DFT results

| compound | space group | case | observed | theory | remark | result |
|---|---|---|---|---|---|---|
| NbMoW12Al2 | C2/m | - | - | HISS | - | volume 15.6 Å³/atom |
| Sr<sub>2</sub>La<sub>4</sub>Sn<sub>3</sub>O<sub>2</sub> | I4/mmm | neutral point defect Sr<sub>La</sub>, 33-atom cell, from the pure elements | - | GGA-PBEsol | - | formation energy 0.54 eV |
| Ta<sub>2</sub>Si (ditantalum silicide) | Pnma | - | Ta2Si (I4/mcm): formation enthalpy -125.6 kJ/mol (298 K) | r2SCAN+SOC | - | formation energy -0.59 eV/atom |
| VOF<sub>3</sub> (vanadium oxytrifluoride) | Cmc2<sub>1</sub> | - | VOF3 (phase not stated): density 2.46 g/cm³ (292 K) | HSE06+D3 | - | lattice constant a 8.277 Å; lattice constant b 5.959 Å; lattice constant c 5.587 Å; density 2.987 g/cm³; mean distance to the nearest neighbour 1.670 Å; mean spacing of the layers 4.138 Å |
| Sr<sub>2</sub>ZrO<sub>4</sub> | Pbam | point defect As<sub>O</sub> (5-fold site), 1 in 16 | - | GGA-PBEsol | - | net spin moment of the cell 1 μB; largest spin moment on one atom 0.473 μB |
| BaSrSi | Pnma | (100) surface, 16.8 Å film | - | r2SCAN+SOC | - | theoretical band gap 0.34 eV |
| YSeF (yttrium fluoroselenide) | Pnma | point defect S<sub>Se</sub>, 1 in 8 | - | DD-RSH-CAM | - | theoretical widest gap near the Fermi level 3.956 eV; theoretical gap between filled and empty levels 3.956 eV |
| LaInO(100) slab | P4/nmm | 8.1 Å film | - | r²SCAN | - | mean distance to the nearest neighbour 2.537 Å; distance between the film's outermost nuclei 6.120 Å; shortest distance between two atoms 2.269 Å |
| ScRh<sub>3</sub>C | Pm-3m | neutral point defect O<sub>i</sub>, 35-atom cell, from the pure elements | - | MACE-MPA-0 (machine-learned potential) | - | formation energy -0.69 eV |
| Zr<sub>4</sub>CN<sub>3</sub> | P4/mmm | - | - | DFT-LDA | doubtful: it includes the strain energy of another functional's geometry | formation energy -1.94 eV/atom |
| aragonite (calcium carbonate) | - | (001) slab, 11.9 Å film | - | MS-PBEl | - | theoretical smallest direct gap 4.383 eV |
| TiMo2Ge6 | C222 | - | - | HSE | - | density of states within about 0.4 eV of the Fermi level 0.246 states/eV per atom |
| ordered ZnSe<sub>0.5</sub>Te<sub>0.5</sub> | Cm | - | ZnSe0.5Te0.5 (alloy, F-43m): band gap 2.12 eV | r²SCAN | - | theoretical smallest direct gap 1.569 eV |
| MgCu<sub>6</sub>Si<sub>2</sub> | P4/mmm | neutral point defect V<sub>Si</sub>, 36-atom cell | - | rev-vdW-DF2 | - | density of states within about 0.4 eV of the Fermi level 0.290 states/eV per atom |
| Ba<sub>3</sub>Au<sub>4</sub> | Immm | - | - | MACE-MPA-0 (machine-learned potential) | - | shear modulus (Hill average) 13.96 GPa; Young's modulus (Hill average) 36.91 GPa; Poisson's ratio (Hill average) 0.322; longitudinal speed of sound in a polycrystal 2.474 km/s; transverse speed of sound in a polycrystal 1.268 km/s; elastic Debye temperature 132.1 K |
| AgIn<sub>4</sub> | I4/mmm | - | - | DFT-LDA | doubtful | density of states within about 0.4 eV of the Fermi level 0.404 states/eV per atom |
| Cs<sub>2</sub>OsO<sub>2</sub>F<sub>4</sub>(010) slab | C2/m | 6.3 Å film | - | HSE | - | surface energy 0.25 J/m2 |
| ordered K<sub>1.5</sub>Na<sub>0.5</sub>PO<sub>3</sub>F | P-3m1 | neutral point defect V<sub>K</sub> (6-fold site), 28-atom cell, from the pure elements | - | MACE-MPA-0 (machine-learned potential) | - | formation energy 4.01 eV |
| N5S5Cl | C2/c | C substituting for N (site 1 of 3), 1 in 20 | - | HSE06+D3(BJ) | doubtful | theoretical widest gap near the Fermi level 0.994 eV |
| SrCaSCl2 | P2/m | - | - | vdW-DF2 | - | volume 29.0 Å³/atom |
| Pd6InSb | P-6m2 | - | - | HSE | - | density of states within about 0.4 eV of the Fermi level 0.299 states/eV per atom |
| YFe<sub>4</sub>Ge<sub>2</sub> | - | (100)-oriented film, about 7 Å thick, with Si for the outermost Ge | - | GGA-PBEsol | - | mean distance to the nearest neighbour 2.362 Å; height between the outermost atoms 6.640 Å; distance from a replaced site to the nearest atom of the rest of the film 2.247 Å |
| ordered Ti<sub>2</sub>ZnAl<sub>0.5</sub>Ga<sub>2.5</sub> | Cm | - | - | HSE12s | - | volume 15.4 Å³/atom |
| SnGeSi | I-4m2 | neutral point defect V<sub>Si</sub> (next to 4 Ge), 30-atom cell, from the pure elements | - | HSE | doubtful: it includes the strain energy of another functional's geometry | formation energy 3.04 eV |
| TlSbO<sub>4</sub>(100) slab | Cmmm | 13.7 Å film | - | r²SCAN | - | surface energy 1.83 J/m2 |
| TiRh<sub>4</sub>ZnInGa | I-4m2 | - | - | r²SCAN | - | density of states within about 0.4 eV of the Fermi level 0.356 states/eV per atom; energy of mixing from TiRh4Zn2Ga and TiRh4In2Ga in the P4/mmm structure 1.865 meV/atom |
| Co2HfSi2 | I4/mmm | Pt substituting for Co, 1 in 10 | - | r²SCAN | - | density of states within about 0.4 eV of the Fermi level 0.480 states/eV per atom |
| In7P6As | Cm | - | - | PET-OMat-S (machine-learned potential) | - | shear modulus (Hill average) 30.30 GPa; Young's modulus (Hill average) 77.14 GPa; Poisson's ratio (Hill average) 0.273; Vickers hardness (empirical estimate) 4.576 GPa |
| BaGa4O7 | C2/c | - | - | HSE | - | theoretical widest gap near the Fermi level 4.246 eV; theoretical gap between filled and empty levels 4.246 eV |
| BaIrAl<sub>2</sub>In<sub>2</sub> | Pmc2<sub>1</sub> | - | - | r²SCAN | - | volume 23.7 Å³/atom |
| Ca<sub>2</sub>Sc<sub>3</sub>Se<sub>6</sub> | C2/m | - | - | r2SCAN+D3(BJ)-ATM | - | formation energy -2.12 eV/atom |
| Ti3B4 | C2/m | - | - | v2-sregTM | - | density of states within about 0.4 eV of the Fermi level 0.390 states/eV per atom |